{"formula": "SnIrTa", "sg": "F-43m, cubic", "xc": "r²SCAN+rVV10", "net moment [μB/atom]": 0.00}
{"formula": "BeZr4P", "sg": "I422, tetragonal", "xc": "DFT-r2SCAN", "net moment [μB/atom]": 0.00}
{"formula": "Ta2Hf3Fe2O13", "sg": "Cm, monoclinic", "xc": "DFT-PBE", "net moment [μB/atom]": 0.00}
{"formula": "ZrMnGe", "sg": "Pnma", "xc": "DFT-PBE", "net moment [μB/atom]": 0.00}
{"formula": "LuMoO5H", "sg": "P21/c, monoclinic", "xc": "DFT-r2SCAN", "net moment [μB/atom]": 0.00}
{"formula": "Na2Zn2W3O12", "sg": "P1", "xc": "DFT-r2SCAN", "net moment [μB/atom]": 0.00}
{"formula": "TaSeS", "sg": "P-3m1, trigonal", "xc": "r²SCAN+rVV10", "remark": "the magnetic order is undecided", "net moment [μB/atom]": 0.25}
{"formula": "Mn2Cr2Ge2N", "sg": "I-4m2, tetragonal", "xc": "r²SCAN+rVV10", "net moment [μB/atom]": 0.00}